tetragonal silicon(IV) sulfide
functional: MS1
mean electron mass: 0.56 m_e

C6H12Se2 (P-1), at 2 GPa
functional: r2SCAN+D3(BJ)-ATM
mean electron mass: 2.28 m_e